Simulation summary

ordered In$_{0.75}$Ga$_{0.25}$Se$_{0.75}$S$_{0.25}$ (P3m1, trigonal), Cd substitutional on In (next to 1 In and 3 S), 16.7% Cd doping; PBE+D3(BJ); lattice constant a: 3.961 Å; lattice constant c: 16.07 Å; mean distance from the doped site to its 4 nearest neighbours: 2.531 Å; change in volume per atom: 0.256 %
GaBP$_2$ (P3m1, trigonal), Si substitutional on Ga, 1/9 substitution; GGA-PBEsol; lattice constant a: 3.483 Å; lattice constant c: 5.882 Å; mean distance from the doped site to its 4 nearest neighbours: 2.217 Å; change in volume per atom: -0.777 %
SiGe (P-3m1), P substituting for Ge (site 2 of 3), 1 in 24; GGA-PBE; lattice constant a: 3.954 Å; lattice constant c: 19.47 Å; mean distance from the doped site to its 4 nearest neighbours: 2.375 Å; change in volume per atom: -0.488 %
LaYO$_3$ (P-3m1, trigonal), Ba substitutional on Y, 16.7% Ba doping; GGA-PBEsol; lattice constant a: 3.825 Å; lattice constant c: 11.93 Å; mean distance from the doped site to its 4 nearest neighbours: 2.567 Å; change in volume per atom: 3.487 %
ordered InP$_{0.5}$As$_{0.5}$ (I-42d, tetragonal); GGA-PBEsol; lattice constant a: 5.973 Å; lattice constant c: 11.94 Å; density: 5.234 g/cm³; mean distance to the nearest neighbour: 2.567 Å; shortest distance between two atoms: 2.548 Å
In2GaAlSb4 (I-42m); r²SCAN; lattice constant a: 6.346 Å; lattice constant c: 12.75 Å; density: 5.260 g/cm³; mean distance to the nearest neighbour: 2.719 Å; mean distance from In to its 4 nearest neighbours: 2.816 Å
Ga$_5$AlN$_6$ (Cm, monoclinic), Si substitutional on Ga (site 2 of 5), 1/20 substitution; GGA-PBE; lattice constant a: 16.62 Å; lattice constant b: 3.200 Å; lattice constant c: 5.218 Å; mean distance from the doped site to its 4 nearest neighbours: 1.793 Å; change in volume per atom: -0.029 %
TlPb (R-3m, rhombohedral); LDA; lattice constant a: 3.428 Å; lattice constant c: 16.64 Å
InGaAlP$_3$ (Cm, monoclinic); GGA-PBE; lattice constant a: 13.25 Å; lattice constant b: 3.990 Å; lattice constant c: 5.660 Å
Nb$_2$AlC MAX phase (P6$_3$/mmc, hexagonal); r²SCAN; lattice constant a: 3.103 Å; lattice constant c: 13.95 Å [measured: a = 3.107, c = 13.888 Å (polycrystal, aluminium-poor samples)]
PbHfSi3O9 (P-6c2); r²SCAN; lattice constant a: 6.632 Å; lattice constant c: 10.04 Å; density: 5.335 g/cm³; mean distance to the nearest neighbour: 1.726 Å; mean distance from Pb to its 6 nearest neighbours: 2.659 Å
VOBr, sheet; GGA-PBEsol; lattice constant a: 3.363 Å; lattice constant b: 3.835 Å; height between the outermost atoms: 5.237 Å
KBi$_2$ (I4$_1$/amd, tetragonal), Sr substitutional on K, 12.5% Sr-doped, under +3.6% (001) epitaxial strain; GGA-PBEsol; lattice constant a: 6.922 Å
TiPtS$_2$Se$_2$ (P-3m1, trigonal), Sc substitutional on Ti, 1/4 substitution; rev-vdW-DF2; lattice constant a: 3.626 Å; lattice constant c: 10.72 Å; mean distance from the doped site to its 6 nearest neighbours: 2.570 Å; change in volume per atom: 0.165 %
Zr$_2$CoNiSi$_4$ (Pm, monoclinic), Hf substitutional on Zr (next to 2 Ni, 7 Si and 4 Zr), 25% Hf doping; GGA-PBEsol; lattice constant a: 5.195 Å; lattice constant b: 3.682 Å; lattice constant c: 6.096 Å; mean distance from the doped site to its 13 nearest neighbours: 2.979 Å; change in volume per atom: -0.305 %
AgCu2 (P-3m1); r²SCAN; lattice constant a: 2.708 Å; lattice constant c: 6.432 Å; density: 9.550 g/cm³; mean distance to the nearest neighbour: 2.570 Å; shortest distance between two atoms: 2.500 Å
TiS, film, in (11-20) orientation,, approximately 11 Å thick; GGA-PBEsol; lattice constant a: 3.185 Å; lattice constant b: 5.578 Å; mean distance to the nearest neighbour: 2.420 Å; height between the outermost atoms: 9.994 Å
ordered Hf$_{0.75}$Zr$_{0.25}$O$_2$ (P-4m2, tetragonal); r²SCAN; lattice constant a: 3.583 Å; lattice constant c: 10.42 Å
MoSeTe (Pmma, orthorhombic); PBE+D3(BJ); lattice constant a: 13.29 Å; lattice constant b: 3.386 Å; lattice constant c: 5.840 Å
ordered Sc$_{0.5}$In$_{0.5}$N (R-3m, rhombohedral), Mg substitutional on In, +1.6% equibiaxial strain in (0001) ∥ cubic {111}, replacing 1 in every 7; GGA-PBEsol; lattice constant a: 3.300 Å; lattice constant c: 15.32 Å; mean distance from the doped site to its 6 nearest neighbours: 2.321 Å; change in volume per atom: -0.596 %
ordered WS$_{1.5}$Se$_{0.5}$ (P3m1, trigonal), vanadium substitutional on W (site 2 of 4), 25% V doping; PBE+D3(BJ); lattice constant a: 3.181 Å; lattice constant c: 24.33 Å; mean distance from the doped site to its 6 nearest neighbours: 2.403 Å; change in volume per atom: -1.201 %
NaBS$_2$ (P2$_1$/c, monoclinic); GGA-PBEsol; lattice constant a: 7.229 Å; lattice constant b: 5.458 Å; lattice constant c: 10.79 Å; density: 1.633 g/cm³; mean distance to the nearest neighbour: 2.045 Å; β of the conventional cell: 110.6 °
YNbO$_4$ (P2/c, monoclinic); GGA-PBEsol; lattice constant a: 5.090 Å; lattice constant b: 5.394 Å; lattice constant c: 5.281 Å; density: 5.662 g/cm³; mean distance to the nearest neighbour: 1.967 Å; β of the conventional cell: 96.11 ° [measured: YNbO4 (β-fergusonite, C2/c): density 5.57 g/cm³ (calculated from cell)]
TaTi$_3$Si$_4$ (Pmmm, orthorhombic), Sb substitutional on Si (site 2 of 2), 1/16 substitution; GGA-PBEsol; lattice constant a: 3.563 Å; lattice constant b: 4.430 Å; lattice constant c: 7.557 Å; mean distance from the doped site to its 12 nearest neighbours: 2.888 Å; change in volume per atom: 2.933 %
Zr3TiO8 (Fmm2), F substituting for O (3-fold site), 1 in 16; r²SCAN; lattice constant a: 7.512 Å; lattice constant b: 6.879 Å; lattice constant c: 10.52 Å; mean distance from the doped site to its 3 nearest neighbours: 2.274 Å; change in volume per atom: 1.418 %
KLaTi$_2$O$_6$ (P4/mmm, tetragonal); LDA; lattice constant a: 3.851 Å; lattice constant c: 7.748 Å
GeS, 2D slab; GGA-PBEsol; lattice constant a: 3.748 Å; lattice constant b: 3.987 Å; height between the outermost atoms: 2.405 Å
TaSTe (P-6m2, hexagonal), N substitutional on S, 12.5% N doping; PBE+D3(BJ); lattice constant a: 3.352 Å; lattice constant c: 13.05 Å; mean distance from the doped site to its 3 nearest neighbours: 2.044 Å; change in volume per atom: -1.375 %
WReSe$_4$ (Cm, monoclinic); PBE+D3(BJ); lattice constant a: 13.01 Å; lattice constant b: 3.234 Å; lattice constant c: 5.687 Å; density: 9.637 g/cm³; mean distance to the nearest neighbour: 2.514 Å; β of the conventional cell: 98.87 °
Ge$_2$SbAlTe$_5$ (P3m1, trigonal); rev-vdW-DF2; lattice constant a: 4.183 Å; lattice constant c: 16.96 Å
Pt$_3$TeS$_3$Se$_2$ (Cm, monoclinic); PBE+D3(BJ); lattice constant a: 11.45 Å; lattice constant b: 3.730 Å; lattice constant c: 8.006 Å
Ru$_4$Co$_3$ (R-3m, rhombohedral); GGA-PBEsol; lattice constant a: 2.598 Å; lattice constant c: 43.63 Å; density: 11.35 g/cm³; mean distance to the nearest neighbour: 2.548 Å; shortest distance between two atoms: 2.545 Å